Computed values

Compound	Space group	Case	Theory	Result
Cs4TaV2PN8	I-42d, No. 122	ion: Cs, by: vacancy, directions: 1	r²SCAN+rVV10 (on a learned potential's structures, which DFT didn't relax again where its forces were small, with any size correction from that potential's own relaxations)	activation energy for cesium migration by the vacancy mechanism along the most favourable path 0.44 eV
BaSrBiInO6	Pc	(010) surface	r2SCAN	ionization energy 5.9 eV